Calculated properties

## Mg4Zr3 (I4/mmm)
r2SCAN results
Zr 4d electron count per atom (filled states): 3.3
centre of gravity of the occupied Zr 4d states with respect to the Fermi energy: -1.43 eV

## Al₃FeHf₂ (R3̄m)
r2SCAN results
bare intraband plasma frequency ħω_p: 3.92 eV
smallest principal Drude plasma energy ħω_p: 3.55 eV
energy of the lowest-lying plasmon: 18.04 eV
absorptance averaged over the solar spectrum in the opaque limit: 44 %
light transmittance τv of a 10 nm layer: 26 %
hyperbolic window width: 0.00 eV